Calculated properties

- InAlPSb [Cc, monoclinic]: hybrid DFT (HSE06) E_f -0.36 eV per atom
- BaLu2O4 [Fd-3m, cubic]: DFT (r2SCAN) E_f -3.54 eV per atom
- Y2Se3 (yttrium sesquiselenide) [C2/c, monoclinic]: hybrid DFT (HSE06) E_f -2.15 eV per atom
- Zn4TeS3 [P-43m]: DFT-PBEsol E_f -0.66 eV per atom